DFT results

- fluorite-type CoSi2 (Fm-3m), Zn substituting for Co, 1 in 8: DFT (PBE) substitution energy E_sub 2.31 eV